single Cd atom on unsupported single-vacancy (SV) graphene, one C removed and the 3 vacancy-edge atoms exchanged for N, where it lands, in a periodic sheet of 71 atoms; r2SCAN+rVV10; φ on the metal-atom side 4.31 eV
clean RuAl(110), Ga atom (in ClGa; bonded to Cl, and to 2 Ru of the surface) of reacted GaCl3 (split into ClGa (on Ru) and 2 × Cl (on Al and Ru)), coverage 1.00 per nm²; RPBE ΔSCF on r2SCAN+rVV10 geometries (remark: its lab check passed, but had no case like this; its calibration, in a metal, may not carry over; other products may be lower); Ga 2p3/2 core-electron binding energy (CEBE) from EF on a scale anchored to one measured line 1116.45 eV
gas-phase dissociative electron attachment e⁻ + W(NtBu) → W⁻ + NtBu; PBE0-D3(BJ)//ωB97X-D3(BJ) (remark: not checked against measurements); thermodynamic threshold energy at 0 K 4.21 eV
β-Si3N4 in P63/m, Re on Si's site, in its lowest form at each charge; hybrid DFT (HSE06) (remark: the supercell may bias an open shell's anisotropy; not checked against measurements); lowest principal value of the force dipole tensor at defect charge q = 0 (positive when it dilates the crystal) 4.6 eV; intermediate eigenvalue of the elastic dipole tensor in charge state 0 (positive for lattice expansion) 14.9 eV; highest principal component of the elastic dipole tensor, P_max (charge state 0, positive for expansion of the host) 18.1 eV